At the isotropic Eliashberg theory in r²SCAN level, the Y-Pa-Ru compound Y2PaRu2 (Immm) shows a superconducting temperature by isotropic Eliashberg theory of 6.0 K.

According to the Boltzmann equation for a metal (r²SCAN, scaled by Ziman's formula, with PBEsol's spin-orbit correction), Sc2AsTe (P6_3/mmc) (spin-orbit: if heavy) has a phonon-limited resistivity at 77 K by Ziman's formula in r2SCAN, with any correction for spin-orbit coupling of 3.27 μΩ cm.

At the r²SCAN+rVV10 level, the (0001) surface of BaIn2Se2 (R-3m) shows a surface energy of 0.35 J/m2.

According to DFT-r2SCAN, Ta2B2C (R-3m) has a formation energy of -0.69 eV/atom.

At the r²SCAN+rVV10 level, the (1-11) surface of CsBr2Cl5 (P-1) shows a surface energy of 0.15 J/m2.

At the DFT-r2SCAN level, the (110) surface of HfTi2O6 (Pbcn) shows an ionization energy of 7.57 eV.

At the DFT-r2SCAN level, the Mg-In-Ga compound Mg2InGa4 (Imm2) shows a ratio of the second-greatest to the greatest of the three principal plasma energies of 0.78, a share of sunlight that a flat surface absorbs of 31 %, a transmittance of daylight through a film 10 nm thick of 8 %, a plasmonic quality −ε1/ε2 at 300 nm of 1.81, a reflectance at 300 nm of 78 % and a contrast of the reflectance between polarisations at 300 nm of 3 points.

At the phonons alone in r²SCAN, at 300 K level, Ti4C3S (P6_3/mmc) shows a mean free path of electrons at 300 K in r2SCAN, with any correction for spin-orbit coupling of 13.3 nm and a phonon-limited resistivity at 300 K of 30.04 μΩ cm.

According to r²SCAN+rVV10, ordered Mg0.5Zn0.5Se2 (P2_1/c) has a formation energy of -0.72 eV/atom.

According to DFT-r2SCAN, Zn(OH)2·H2O (P1) has a hydrostatic piezoelectric coefficient of 11.2 pC/N, a largest piezoelectric shear coefficient of 26.6 pC/N and a largest coupling of a shear thickness vibration of 12.3 %.

At the r²SCAN+U level, TiW18O38 (titanium tungsten oxide) (C2) shows a formation energy of -2.04 eV/atom.

According to DFT-r2SCAN, the Sc-Ni-Ga compound Sc6Ni7Ga16 (Fm-3m) has a spin polarisation of the current, negative for the minority spin of 0.00 %, a lowest plasma frequency of any direction of 2.36 eV, a highest plasma frequency of any direction of 2.36 eV, a resistivity times mean free path of 23.3 10⁻¹⁶ Ω m², a resistivity times mean free path, along the best axis of 23.3 10⁻¹⁶ Ω m² and a resistivity times mean free path, along the worst axis of 23.3 10⁻¹⁶ Ω m².

At the MPB, on r²SCAN with the gap of HSE06 level, LaYSb2Se6 (P2_1/c) (gap: HSE06, wavelength: 1310, height: 262) shows a least pitch of two waveguides at 1310 nm of 908 nm.

According to r²SCAN+rVV10, Pb4Bi2Te (lead bismuth telluride) (R-3m) has a density of 9.53 g/cm³, an energy above competing phases of 33 meV/atom, a cohesive energy of 2.94 eV/atom and a states at Fermi level of 0.07 per eV per atom.

At the DFT-r2SCAN level, the (10-1) face of LiCaCuSiS4 (P2_1/c) (remark: perhaps lowered by a distortion) shows a surface energy of 0.42 J/m2.

At the DFT-r2SCAN level, Ta4MoC4 (tantalum molybdenum carbide) (I4/m) shows a volume of 11.9 Å³/atom.

According to DFT-PBEsol, Ni3H2Se (P4/nmm) has a density of 7.26 g/cm³, an energy above competing phases of 11 meV/atom and a states at Fermi level of 0.64 per eV per atom.

At the r²SCAN+rVV10 level, TlLaSe2 (Fd-3m) shows a formation energy of -1.63 eV/atom.

At the Boltzmann equation in PET-MAD, on a structure that the potential relaxed and DFT didn't, with Mg's mass set to 65.4 level, Mg4W3Mo3O16 (magnesium tungsten molybdenum oxide) (P3m1) (temperature: 300, mass of: Mg, mass: 65.4) shows a share of the lattice thermal conductivity that is tunnelling between modes at 300 K by the Boltzmann equation in a learned potential, with one element's mass changed of 1.73 %, a share of the heat-carrying phonons' scattering that is by four-phonon collisions at 300 K by the Boltzmann equation in a learned potential, with one element's mass changed of 2.6 %, a free path beyond which half of the heat is carried at 300 K by the Boltzmann equation in a learned potential, with one element's mass changed of 68.8 nm, a lattice thermal conductivity along a at 300 K by the Boltzmann equation in a learned potential, with one element's mass changed of 15.50 W/(m K), a lattice thermal conductivity along b at 300 K by the Boltzmann equation in a learned potential, with one element's mass changed of 15.50 W/(m K) and a lattice thermal conductivity along c at 300 K by the Boltzmann equation in a learned potential, with one element's mass changed of 6.57 W/(m K).

At the DFT-HSE06 level, ZrSn3O8 (zirconium tin oxide) (Pmn2_1) shows a computed band gap of 3.15 eV.

At the DFT-r2SCAN level, the (10-10) face of CoAl5Te3O18 (P321) (without spin polarization) shows an ionization energy of 7.82 eV.

According to r²SCAN+rVV10 with independent particles and HSE06's gap, InTeBr (P3m1) has a spread of the onset of absorption between polarisations of 0.54 eV, an electronic permittivity by independent particles of 5.81, a limiting solar efficiency of a film 500 nm thick of 15.1 % and an absorption coefficient at 589 nm of 0.00 per μm.

According to DFT-r2SCAN, the Fe-Ni compound FeNi7 (Fm-3m) has a density of 9.07 g/cm³, an energy above competing phases of 17 meV/atom, a cohesive energy of 4.71 eV/atom and a states at Fermi level of 0.85 per eV per atom.

At the Boltzmann equation in the hybrid HSE06 level, LiInSi2N4 (I-4) (temperature: 300) shows a mean lattice thermal conductivity in HSE06 at 300 K of 33.0 W/(m K), a lattice thermal conductivity in its worst direction at 300 K by the Boltzmann equation in HSE06 of 32.46 W/(m K), a ratio of the best direction's lattice thermal conductivity to the worst's at 300 K by the Boltzmann equation in HSE06 of 1.02, a mean width of the phonons, as a share of their frequency, at 300 K by the Boltzmann equation in HSE06 of 0.50 % and a share of the lattice thermal conductivity that is tunnelling between modes at 300 K by the Boltzmann equation in HSE06 of 0.00 %.

According to DFT-r2SCAN, the (0001) surface of Al2Ti6N9H2 (P-3m1) has a work function of 1.52 eV.

At the r²SCAN+rVV10 level, Tl3HfS2 (thallium hafnium sulfide) (R3m) shows a computed band gap of 0.00 eV.

At the Boltzmann equation in PET-MAD, on a structure that the potential relaxed and DFT didn't level, CsKTiMoN4 (P2_13) (temperature: 300) shows a share of the lattice thermal conductivity that is tunnelling between modes at 300 K by the Boltzmann equation in a learned potential of 41.55 %, a share of the heat-carrying phonons' scattering that is by four-phonon collisions at 300 K by the Boltzmann equation in a learned potential of 11.8 %, a free path beyond which half of the heat is carried at 300 K by the Boltzmann equation in a learned potential of 5.0 nm, a lattice thermal conductivity along a at 300 K by the Boltzmann equation in a learned potential of 1.55 W/(m K), a lattice thermal conductivity along b at 300 K by the Boltzmann equation in a learned potential of 1.55 W/(m K) and a lattice thermal conductivity along c at 300 K by the Boltzmann equation in a learned potential of 1.55 W/(m K).

According to DFT-r2SCAN, the Y-Ta-Ru-Sn compound YTaRu4Sn2 (P4/mmm) has a volume of 16.8 Å³/atom.

According to r²SCAN's bands fitted to HSE06's (with spin-orbit coupling), kesterite Ag2ZnSnTe4 (temperature: 600, bands: hse06, carriers: holes, doping: 19) has a band gap of the bands used, in HSE06 with spin-orbit coupling of 0.66 eV.

At the DFT-PBEsol level, the Sc-Hf-Co compound ScHfCo4 (F-43m) shows a mean linear thermal expansion at 300 K in the full quasi-harmonic approximation by PBEsol of 9.6 10⁻⁶/K and a share of the positive part of the expansion at 300 K that modes with a negative Grüneisen parameter cancel, by PBEsol of 0.00 %.

According to DFT-HSE06, TlSbTe2 (R-3m) has a computed least direct gap of 0.32 eV.

At the r²SCAN+rVV10, from the Fermi surface level, SnI3 (tin iodide) (R-3c) shows a mean plasma frequency of 1.70 eV.